formula & space group & system & method & remark & result \\
\hline
a-InGaZnO$_4$ at a low density of 5.53 g/cm³ & - & O atom (bonded to 2 In and 1 Zn; 3.37 Å from the defect) at an O vacancy holding one H (charge -1; as H on metal; the missing O was bonded to 1 In, 1 Ga and 2 Zn; nearest metals Zn at 1.9 Å, Ga at 1.9 Å, In at 2.3 Å, Zn at 2.4 Å and Ga at 3.5 Å) & r2SCAN & such values missed their lab check; a learned potential made the glass; it may ionize in a larger cell; metals trap two of the electrons, and in HSE06 such forms are almost never as stable as charge +1 & electric quadrupole coupling constant C_Q of the O-17 nucleus 5.07 MHz; asymmetry parameter of the nuclear quadrupole interaction 0.40 \\
gaseous Sn(SiH3)2 & - & name: bis(silyl)tin & CCSD(T)//ωB97X-D3(BJ) & not checked against measurements & VIE 8.33 eV; IE_ad (rearranged cation structure) 7.44 eV; vertical electron affinity 1.75 eV; EA_adiab 1.93 eV; first VDE of the corresponding monoanion 2.04 eV \\
dissociation of adsorbed MoN(CO) into adsorbed Mo(CO) and N on Mo/N-terminated β-Mo$_2$N(001) & - & - & harmonic transition-state theory on RPBE//rev-vdW-DF2 & the saddle has no imaginary mode on a rigid slab & log10 of the forward rate constant in s⁻¹ at 200 °C 2.3; log10 of the forward rate constant in s⁻¹ at 300 °C 4.1; log10 of the forward rate constant in s⁻¹ at 400 °C 5.3; log10 of the reverse rate constant in s⁻¹ at 300 °C, per site at unit coverages 7.9 \\
gaseous WO2 & - & name: tungsten dioxide & CCSD(T)//ωB97X-D3(BJ) & not checked against measurements; spin-contaminated & EA_adiab 2.07 eV; first VDE of the corresponding monoanion 2.26 eV \\
phosphosilicate glass with one P to eight Si (modelled as Si32P4O74) & - & reaction Si-O + H2 → Si-H + H-O of one molecule with one Si-O bond, at one 1.62 Å bond picked as typical, with the attacked Si bonded to 4 O, and the leaving O to 2 Si at an angle of 148° to the bond & PBE0-D3(BJ) on r2SCAN+rVV10 geometries & not checked against measurements; the glass is a bond-switching model & energy of the pre-reaction complex relative to the gas-phase molecule and the bare glass 0.07 eV \\
amorphous In-Zn oxide (In:Zn = 1:3) & - & Zn atom (bonded to 4 O; 2.62 Å from the defect) at interstitial H (charge +1; as a hydroxyl; nearest metals Zn at 2.5 Å, Zn at 2.5 Å, Zn at 2.6 Å, Zn at 2.6 Å and Zn at 2.6 Å) & r2SCAN & not checked against measurements; a learned potential made the glass; includes a lasting rearrangement of the glass; without the cell's charged background, about 0.2 eV higher per unit of positive charge; with the core hole its sign may differ & initial-state ΔBE(Zn 1s) vs. the Zn mean in the defect-free film -0.26 eV; defect-induced initial-state shift in the Zn 1s binding energy of the same atom 0.12 eV \\
rhombohedral Sb$_2$Te$_3$ & R$\bar{3}$m & Cr interstitial & HSE06 & a lower state may be missing; a further charge may be stable; this method missed its lab check & lowest stable charge state q 0.00 e \\
aqueous cleavage of the Si-O bond of Si(OH)-O at a corner of the prism Si6O9, on the edge between its two triangles, whose other corners bear H (a cluster model of SiO2) by HF with H3O⁺ & - & 3 further explicit waters, etchant at 1 mol/L, its parts already together, an alternative to the lowest path found, associative path & LC-ωPBE-D3(BJ)/SMD//B3LYP-D4 & this method missed its lab check & overall free-energy barrier ΔG‡ (25 °C, largest climb from the reactants or any earlier minimum) 73.8 kJ mol⁻¹ \\
CoCp(CO)2 adsorbed on bare α-Al2O3(0001) & - & coverage 0.73 per nm², intact & r2SCAN+rVV10 & - & net QTAIM charge of the adsorbate -0.02 e; adsorption-induced vacuum level shift -0.90 eV \\
Al(EtCp) adsorbed on Al/Ni-terminated NiAl(110) & - & - & RPBE//rev-vdW-DF2 & the same calculation in rev-vdW-DF2 missed its lab check & adsorption energy E$_{ads}$ (negative = bound) -1.66 eV; formation energy referenced to solid Al and gas-phase CH$_4$ and H$_2$ 7.04 eV \\
Al$_2$Sc & Fd$\bar{3}$m & vacancy on the Al sublattice & r2SCAN + defect scattering theory & not checked against measurements & dρ_0/dc (c → 0) 24.2 μΩ cm per at.% \\
Co(tmeda)Cl2 adsorbed on Al/Co-terminated CoAl(110) & - & tmeda: tetramethylethylenediamine & rev-vdW-DF2 & this method missed its lab check on binding energies; some starts fell apart, so it may be short-lived & G$_{ads}$ (harmonic), 10 Pa, 200 °C -0.56 eV; G$_{ads}$ (harmonic), 10 Pa, 300 °C -0.25 eV; G$_{ads}$ (harmonic), 10 Pa, 400 °C 0.05 eV \\
MgCl$_2$ surface with (10$\bar{1}$4) orientation & - & reaction Mg(PMe3)* + 2 Cl* → Mg vacancy + MgCl2(PMe3)(g) at a top Mg atom (originally bonded to 5 Cl), 1.56 nm² cell & r2SCAN+rVV10 & not checked against measurements & desorption energy of the volatile etch product 3.30 eV \\
dissociation of adsorbed SiCl$_4$ into SiCl$_3$* and Cl* on Si-terminated C54 TiSi$_2$(111) & - & - & harmonic transition-state theory on RPBE//rev-vdW-DF2 & the reactant is unbound in this method, so this means little & log10 of the forward rate constant in s⁻¹ at 200 °C 2.8; log10 of the forward rate constant in s⁻¹ at 300 °C 4.4; log10 of the forward rate constant in s⁻¹ at 400 °C 5.6 \\
indium gallium oxide (amorphous, 3 In per 1 Ga) & - & In atom (neighbours O at 2.03, 2.03, 2.10 and 2.13 Å; nearest metal Ga at 3.12 Å; 5.31 Å from the defect) at an O vacancy (charge +1; the missing O was bonded to 2 In and 1 Ga; nearest metals Ga at 2.0 Å, In at 2.3 Å, In at 2.4 Å, Ga at 2.9 Å and In at 3.5 Å) & r2SCAN & not checked against measurements; a learned potential made the glass; it may ionize in a larger cell; this method's Ga and In couplings were 30 to 70% too small in two measured radicals; the isotropic part lacks core polarization; this form is never the stable one in HSE06 & isotropic ¹¹⁵In HFCC 212 MHz; smallest-magnitude principal value of the ¹¹⁵In hyperfine tensor 210 MHz; principal hyperfine parameter A$_{ii}$ of ¹¹⁵In (second largest in magnitude) 211 MHz; principal value of A(¹¹⁵In) with the largest magnitude 215 MHz \\
As_Se in free-standing monolayer 1T-ZrSe$_2$ & - & - & dielectric-dependent range-separated hybrid r2SCAN & - & favored charge state with the Fermi energy at the gap centre -1 e; highest stable charge state 2 e; minimum stable defect charge q$_{min}$ -1 e \\
gas-phase reaction [In(OMe)3]2 → 2 In(OMe)3 & - & - & a collision-limit estimate on PBE0-D3(BJ) & not checked against measurements & common logarithm of an upper bound on the high-pressure-limit rate constant in s⁻¹ at 200 °C -4.5; common logarithm of an upper bound on the high-pressure-limit rate constant in s⁻¹ at 300 °C -0.4; common logarithm of an upper bound on the high-pressure-limit rate constant in s⁻¹ at 400 °C 2.4 \\
otherwise bare GaAs(110) & - & reaction AsH2* → AsH* + H* (decomposition of an adsorbed fragment; the group's H moves to a surface As atom that is three or more bonds from its site, and its As atom bonds to a surface As atom that is three or more bonds from its site) at two bonded surface atoms (Ga-AsH2 and As-H), 1.35 nm² cell & transition-state theory on r2SCAN+rVV10 & this method missed its lab check on barriers; a lower path may exist & log10(k/s⁻¹) at 400 °C 0.3; log10(k/s⁻¹) at 550 °C 2.6; log10(k/s⁻¹) at 700 °C 4.1 \\
product complex of the gas-phase protolysis Rh(C2H4)2(acac) + CH3OH → Rh(C2H4)2(CH3O) + Hacac & - & singlet; Hacac: acetylacetone (enol), acac: acetylacetonate & ωB97X-D3(BJ) & - & S$_{rel}$ (298 K, 1 bar, separated reactants as zero) -154.5 J/(mol K); Hirshfeld charge of the first reactant fragment 0.19 e \\
bare RuAl(110) & - & surface Al atom (bonded to 6 Ru and 3 Al, and to 2 C and Co of the adsorbate; 0.2 Å below the adsorbate-free surface's top heavy atom) beside intact adsorbed dicobalt hexacarbonyl tert-butylacetylene, coverage 1.00 per nm² & PBEsol ΔSCF on r2SCAN+rVV10 geometries & its lab check passed, but had no case like this; at best metastable, as a reacted form is lower & Al 2p3/2 binding energy shift relative to the substrate peak 0.66 eV \\
2×1 reconstruction of Si(100) with one OH and one H coadsorbed on each dimer and OH at the same end of every dimer in a row & - & reaction OH* + BuSH → SBu* + H2O (BuSH = butanethiol), 1.18 nm² cell, gas at 10 Pa & transition-state theory on HSE06-D3(BJ)//r2SCAN+rVV10 & not checked against measurements & Arrhenius activation energy of the gaseous product's desorption step, 250 °C 0.37 eV; log10 of the first-order rate constant for desorption of the gaseous product in s⁻¹ at 250 °C 12.4 \\
amorphous 3:2:1 indium-gallium-zinc oxide & - & O atom (neighbours Ga at 1.84 Å (which has 4 O), Ga at 2.10 Å (5 O), In at 2.26 Å (5 O), In at 2.43 Å (6 O); 3.83 Å from the defect) at an O vacancy holding one H (charge +1; as H on metal; the missing O was bonded to 2 In and 1 Zn; nearest metals In at 1.9 Å, Zn at 2.3 Å, In at 2.6 Å, Ga at 2.9 Å and Ga at 3.3 Å) & r2SCAN ΔSCF & not checked against measurements; a learned potential made the glass; includes a lasting rearrangement of the glass; without the cell's charged background, about 0.2 eV higher per unit of positive charge & O 1s chemical shift in binding energy, referenced to the average of all O sites in the defect-free film 0.30 eV \\
polar orthorhombic (Pca21) ZrO$_2$ with Ba on 3.12% of the cation sites and compensating vacancies on 1.56% of the O sites & - & (001) film at 0% biaxial strain, one quasi-random Zr31BaO63 cell, uniform polarization reversal with oxygen crossing the cation planes, through Pbcm & r2SCAN+rVV10 & - & mean displacement of the anion sublattice relative to the cation sublattice 0.677 Å; path-averaged Z* per anion -2.03 e \\
amorphous SiO$_2$ surface bearing 4.1 OH groups per nm² & - & reaction O-H* + ZrCp(NMe2)3 → O-Zr(NMe2)3* + CpH (ZrCp(NMe2)3 = (cyclopentadienyl)tris(dimethylamido)zirconium), 1.45 nm² cell, gas at 10 Pa & transition-state theory on ωB97M-V//r2SCAN+rVV10 & r2SCAN+rVV10 missed its lab check on sticking probabilities; a lower path may exist; includes a surface proton's move; one patch of a glass that a learned potential made; the saddle may be that of another motion; the slab has a lower form; with estimated vibrations & log10 of the net rate per site in s⁻¹ at 150 °C, for this reaction in the absence of competing ones -6.7; log10 of the net rate per site in s⁻¹ at 250 °C, for this reaction in the absence of competing ones -6.8; log10 of the net rate per site in s⁻¹ at 350 °C, for this reaction in the absence of competing ones -6.8; log10 of the net rate per site in s⁻¹ at 450 °C, for this reaction in the absence of competing ones -6.8 \\
wurtzite-structure GaN with 58.3% of its cation sites occupied by Sc & - & stress-free, one quasi-random Sc28Ga20N48 cell & r2SCAN & not checked against measurements & kt2 (electromechanical coupling) 41.0 % \\
ZrO$_2$ in the monoclinic P21/c structure, Si content 6.25% of cation sites, uncompensated oxygen-vacancy content 3.12% of oxygen sites & - & stress-free, one quasi-random Zr30Si2O62 cell & PBEsol & not checked against measurements & shortest pseudocubic lattice parameter 5.146 Å; intermediate pseudo-cubic cell parameter 5.156 Å; maximum pseudocubic lattice parameter 5.335 Å \\
gaseous AlBr3 in the saturated vapor over solid Al2Br6 & - & molecular crystal, space group P21/c, 2 formula units per primitive cell & rev-vdW-DF2 & this method missed its lab check on differences between like compounds; melting and decomposition are ignored; a very soft mode may overstate the entropy and pressure; this functional's sublimation energies depend on the pseudopotentials & amount fraction at the temperature at which the equilibrium vapour pressure is 1 Torr 0.0027 \\
Rh(CH3)Cl2 adsorbed on Al/Rh-terminated RhAl(110) & - & - & rev-vdW-DF2 & - & net atoms-in-molecules (AIM) charge of the adsorbate -1.25 e; ΔΦ upon adsorption (1 adsorbate per 1.01 nm²) 0.01 eV; largest harmonic frequency of the adsorbed species 3089 cm⁻¹ \\
amorphous Ga2O3 & - & O atom (neighbours Ga at 1.84 Å (which has 5 O), Ga at 1.86 Å (4 O), Ga at 1.97 Å (6 O)), defect-free, quenched sample 3 & LAK ΔSCF on r2SCAN geometries & not checked against measurements; a learned potential made the glass & O 1s chemical shift in binding energy, referenced to the average of all O sites in the defect-free film -0.67 eV \\
polar orthorhombic (Pca21) ZrO2 with In on 6.25% of the cation sites and compensating vacancies on 1.56% of the O sites & - & (111) film at 0% biaxial strain, one quasi-random Zr30In2O63 cell & r2SCAN & not checked against measurements & mean static dielectric constant at fixed strain 25.4; out-of-plane static dielectric constant at fixed strain 25.2; mean electronic dielectric constant 4.98; static k value along the long a-axis at fixed strain 21.3; static dielectric constant along b at fixed strain 26.8; static relative permittivity ε$_r$ along the polar c-axis at constant strain 28.2 \\
the gas-phase dissociative ionization e⁻ + Me2SO → CH3S(O)CH2⁺ (rearranged) + H + 2 e⁻ & - & parent molecule: dimethyl sulfoxide & ωB97M-V//ωB97X-D3(BJ) & not checked against measurements & thermodynamic threshold (T = 0 K) 11.49 eV \\
decomposition of surface-bound MoOBr$_3$ to surface-bound MoOBr$_2$ and Br on Mo(110) with 8.9 coadsorbed C atoms per nm² & - & 1.12 nm² cell & r2SCAN+rVV10//rev-vdW-DF2 & this method puts whole depositions too far uphill; the surface itself rearranges; an adsorbed state may be short-lived; the layer rearranges into a higher form than its reference, and a lower one may exist; the layer rearranges into a lower form than its reference; the layer has a lower arrangement that the search missed; may include a further rebuilding of the surface & ΔE$_{rxn}$ (species adsorbed separately) -1.14 eV \\